{"compound": "SrRuZnP", "space_group": "P4/nmm", "method": "r2SCAN meta-GGA", "Ru 4d PDOS per atom integrated over occupied states": 7.6, "centre of gravity of the occupied Ru 4d states with respect to the Fermi energy [eV]": -2.91, "Zn 3d PDOS per atom integrated over occupied states": 10, "centre of gravity of the occupied Zn 3d states with respect to the Fermi energy [eV]": -7.22, "P 3p PDOS per atom integrated over occupied states": 3.8, "centre of gravity of the occupied P 3p states with respect to the Fermi energy [eV]": -4.33}